Simulation summary

[r²SCAN] cation-deficient wurtzite Al0.75Sc0.25N with 2.08% of cation sites vacant to compensate O on 6.25% of anion sites, (0001) film, 0% biaxial strain, one Al35Sc12N45O3 SQS (remark: not checked against measurements): open-circuit longitudinal sound velocity along the c axis = 9.37 km/s
[HSE] wurtzite ZnO with Sr on 4.17% of the cation sites, stress-free, one quasi-random Zn46Sr2O48 cell (remark: not checked against measurements): open-circuit longitudinal sound velocity along the c axis = 6.28 km/s
[HSE] ytterbium-doped wurtzite GaN (4.17% of cation sites), unstressed, disorder represented by a single Ga46Yb2N48 quasirandom cell (remark: not checked against measurements): open-circuit longitudinal sound velocity along the c axis = 7.74 km/s
[r²SCAN] w-Al0.67Sc0.33N with 18.8% Ti and 6.25% compensating vacancies on the cation sublattice, unstressed, disorder represented by a single Al20Sc16Ti9N48 quasirandom cell: open-circuit longitudinal sound velocity along the c axis = 7.75 km/s
[HSE] wurtzite-type GaN with magnesium substituted on 16.7% and niobium on 8.33% of the cation sites, unstressed, disorder represented by a single Ga36Mg8Nb4N48 quasirandom cell (remark: not checked against measurements): open-circuit longitudinal sound velocity along the c axis = 7.63 km/s
[DFT-LDA] yttrium-doped wurtzite GaN (16.7% of cation sites), (0001) film, -2% biaxial strain, one Ga40Y8N48 SQS (remark: not checked against measurements): open-circuit longitudinal sound velocity along the c axis = 7.32 km/s
[GGA-PBEsol] boron-doped wurtzite Al0.67Sc0.33N (16.7% of cation sites), (0001) film, +3% biaxial strain, one Al24Sc16B8N48 SQS (remark: not checked against measurements): open-circuit longitudinal sound velocity along the c axis = 7.85 km/s
[r2SCAN+rVV10] wurtzite-type Al0.75Sc0.25N with magnesium substituted on 8.33% and hafnium on 8.33% of the cation sites, unstressed, disorder represented by a single Al28Sc12Hf4Mg4N48 quasirandom cell: open-circuit longitudinal sound velocity along the c axis = 7.84 km/s
[r2SCAN+rVV10] wurtzite Al0.75Sc0.25N with Ca on 4.17% of the cation sites and Hf on 4.17% of the cation sites, stress-free, one quasi-random Al32Sc12Hf2Ca2N48 cell: open-circuit longitudinal sound velocity along the c axis = 8.56 km/s
[r²SCAN] wurtzite Al0.75Sc0.25N with Mg on 8.33% of the cation sites and Si on 8.33% of the cation sites, stress-free, one quasi-random Al28Sc12Si4Mg4N48 cell: open-circuit longitudinal sound velocity along the c axis = 9.22 km/s
[HSE] wurtzite-type AlN with boron substituted on 16.7% and yttrium on 16.7% of the cation sites, unstressed, disorder represented by a single Al32B8Y8N48 quasirandom cell: open-circuit longitudinal sound velocity along the c axis = 9.21 km/s
[r²SCAN] wurtzite AlN with O on 6.25% of the anion sites and compensating vacancies on 2.08% of the cation sites, (0001) film at +1% biaxial strain, Al47N45O3 cell (remark: not checked against measurements): open-circuit longitudinal sound velocity along the c axis = 10.73 km/s